When TiNbMo4Ru2(11-20) surface (R-3m, No. 166) (11.0 Å film) is calculated with HSE, the electron work function is 4.6 eV.
When Pb substituting for In in La3RuIn (R3c) (1 in 6) is calculated with MS1 (remark: doubtful: it includes the strain energy of another functional's geometry), the ΔE_sub is -0.4 eV.
When TaW2Mo4(110) surface (I4mm, No. 107) (8.9 Å film) is calculated with GGA-PBEsol (remark: doubtful), the electronic density of states near the Fermi level (within about 0.2 eV) is 0.786 states/eV per atom.
When Ni5Co3Cu3 (Cm, No. 8) is calculated with HSE (remark: doubtful: it includes the strain energy of another functional's geometry), the mixing energy relative to Ni5Cu6 and Ni5Co6 in the C2/m structure is -7.224 meV/atom.
We ran HSE on neutral V_Sr in SrRhAuGa2 (P4/nmm, No. 129) (30-atom cell, from the pure elements) (remark: doubtful: it includes the strain energy of another functional's geometry) and found that its formation energy is 3.7 eV.
We ran PET-OMat-S (machine-learned potential) on Ta3Mo2Fe(101) surface (P4/mmm, No. 123) (9.0 Å film) and found that its surface energy per unit area is 2.9 J m-2.
Experiment gives ZrO2 (P42/nmc) a band gap of 5.8 eV (tetragonal). When t-ZrO2 is calculated with GW (G₀W₀@HSE06), the calculated maximum bandgap in the neighbourhood of the Fermi energy is 6.128 eV and the calculated highest occupied to lowest unoccupied eigenvalue gap is 6.128 eV.
When Na2ZrSe3(010) surface (C2/m, No. 12) (17.9 Å film) is calculated with HSE, the electron affinity (EA) is 4.4 eV.
We ran r2SCAN+D3(BJ) on TiNbSi(10-10) surface (P-62m, No. 189) (11.7 Å film) and found that its electron work function is 4.1 eV.
We ran LDA+U on a (100) film of LaRhPdP2 (about 8 Å thick (on the ordered crystal's own axes)) and found that its calculated energy gap is 0.0 eV.
We ran LDA on K2NaSbO4 (I-4, No. 82) (remark: doubtful: it includes the strain energy of another functional's geometry) and found that its ΔEf is -1.8 eV per atom.
When Zr2N (I41/amd, No. 141) is calculated with HSE (remark: doubtful: it includes the strain energy of another functional's geometry), the ΔEf is -1.3 eV per atom.